Computed values

formula  symmetry  theory  result
InNb2Zr2  I4/mmm  DFT-r2SCAN  ρ 7.75 g/cm3; decomposition energy (negative if stable) 34 meV per atom; cohesion energy 5.49 eV per atom; electronic density of states at the Fermi level N(EF) 0.94 per eV per atom
Al2NZr6  Fm-3m  DFT-r2SCAN  ρ 5.86 g/cm3; decomposition energy (negative if stable) 107 meV per atom; cohesion energy 5.76 eV per atom; electronic density of states at the Fermi level N(EF) 0.89 per eV per atom
Co7GaNi8  Pmm2  DFT-r2SCAN  ρ 9.18 g/cm3; decomposition energy (negative if stable) 21 meV per atom; cohesion energy 4.64 eV per atom; electronic density of states at the Fermi level N(EF) 0.77 per eV per atom
BO4W  I41/amd  r2SCAN+U  ρ 8.05 g/cm3; decomposition energy (negative if stable) 27 meV per atom
AlCo3Na2Ni2O12  P31m  DFT-r2SCAN  ρ 4.58 g/cm3; decomposition energy (negative if stable) 96 meV per atom; cohesion energy 4.63 eV per atom
K13O6Sr6  P4/mmm  DFT-r2SCAN  ρ 1.56 g/cm3; decomposition energy (negative if stable) 77 meV per atom; cohesion energy 2.91 eV per atom; electronic density of states at the Fermi level N(EF) 0.39 per eV per atom
Cd11In2Na  Ibam  DFT-r2SCAN  ρ 7.28 g/cm3; decomposition energy (negative if stable) 30 meV per atom; cohesion energy 1.28 eV per atom; electronic density of states at the Fermi level N(EF) 0.25 per eV per atom
BaCo2Al9  P6/mmm  DFT-r2SCAN  ρ 3.89 g/cm3; decomposition energy (negative if stable) -61 meV per atom; cohesion energy 4.07 eV per atom; electronic density of states at the Fermi level N(EF) 0.13 per eV per atom
CuTiO3  P1  r2SCAN+U  ρ 5.21 g/cm3; decomposition energy (negative if stable) 83 meV per atom
F4LiOW  P4/n  r2SCAN+U  ρ 5.27 g/cm3; decomposition energy (negative if stable) -8 meV per atom
CrO4Ta  P2/m  r2SCAN+U  ρ 7.07 g/cm3
N4NbTi4  Cm  DFT-r2SCAN  ρ 5.88 g/cm3; decomposition energy (negative if stable) 62 meV per atom; cohesion energy 6.60 eV per atom; electronic density of states at the Fermi level N(EF) 0.39 per eV per atom